Computed values

Calculations on tetrakis(dimethylamido)hafnium adsorbed on a full inhibitor layer of N,N-dimethylaniline (bound by PhNMe2 → C8H10N* + ½ H2; 1.9 per nm²), less one molecule per cell, on Ru (0001), bare (supercell area 1.57 nm², p_gas = 10 Pa) with transition-state theory on optB88-vdW//r2SCAN+rVV10 (remark: not checked against measurements; with estimated vibrations) yield a log10(θ) at adsorption-desorption equilibrium for the intact molecule, 250 °C, reactions ignored of -0.1.

Calculations on bis(ethylcyclopentadienyl)ruthenium adsorbed on a full inhibitor layer of benzoic acid (bound by PhCOOH + OH* → C7H5O2* + H2O; 0.7 per nm²) on methylated amorphous SiO2 with 2.8 × 10¹⁴ Si-CH3/cm² and 1.4 × 10¹⁴ OH/cm² (SiOCH model) (supercell area 1.45 nm², p_gas = 10 Pa) with transition-state theory on rev-vdW-DF2//r2SCAN+rVV10 (remark: not checked against measurements; one patch of a glass that a learned potential made; the slab may have a lower form; with estimated vibrations) yield a log10(θ) at adsorption-desorption equilibrium for the intact molecule, 250 °C, reactions ignored of -8.0.

With transition-state theory on HSE06-D3(BJ)//r2SCAN+rVV10, we obtain for tetrakis(dimethylamido)hafnium adsorbed on a full inhibitor layer of (dimethylamino)trimethylsilane (bound by SiMe3(NMe2) + H* → SiC3H9* + C2H7N; 2.0 per nm²), less one molecule per cell, on β-Si3N4(0001) surface with OH and NH densities of 6.0 and 6.0 nm⁻², respectively (supercell area 1.50 nm², p_gas = 10 Pa) (remark: not checked against measurements; the slab has a lower form; with estimated vibrations) a log10(θ) at adsorption-desorption equilibrium for the intact molecule, 250 °C, reactions ignored of -3.1.

With transition-state theory on r2SCAN+rVV10, we obtain for Mo(CO)6 adsorbed on a full inhibitor layer of acetic acid (bound by AcOH → C2H3O2* + ½ H2; 7.4 per nm²) on W (110), bare (supercell area 1.48 nm², p_gas = 10 Pa) (remark: not checked against measurements; with estimated vibrations) a log10(θ) at adsorption-desorption equilibrium for the intact molecule, 250 °C, reactions ignored of -9.6.

With transition-state theory on r2SCAN+rVV10, we obtain for HfCl4 adsorbed on a full inhibitor layer of acetylacetone (enol) (bound by Hacac → C5H7O2* + ½ H2; 3.3 per nm²), less one molecule per cell, on Mo (110), bare (supercell area 1.54 nm², p_gas = 10 Pa) (remark: not checked against measurements; with estimated vibrations) a log10(θ) at adsorption-desorption equilibrium for the intact molecule, 250 °C, reactions ignored of -0.1.

Calculations on benzoic acid adsorbed on a-Al2O3 (7.2 OH/nm²) (supercell area 1.11 nm², p_gas = 10 Pa) with transition-state theory on HSE06-D3(BJ)//r2SCAN+rVV10 (remark: not checked against measurements; includes a surface proton's move; one patch of a glass that a learned potential made; the slab has a lower form) yield a log10(θ) at adsorption-desorption equilibrium for the intact molecule, 250 °C, reactions ignored of -0.1.